| formula | case | functional | remark | double donor level (2+/+) above Ev [eV] | double donor level (2+/+) below Ec [eV] |
|---|---|---|---|---|---|
| β-Ga₂O₃ | selenium-on-oxygen substitution (Se_O), 3-coordinate O site, mean O–Ga bond length 1.91 Å, spin-only moments 0 μB (charge +2) and 1 μB (charge +1) | r²SCAN | one charge is never the lowest (negative U); this method missed its lab check | 0.88 | 2.14 |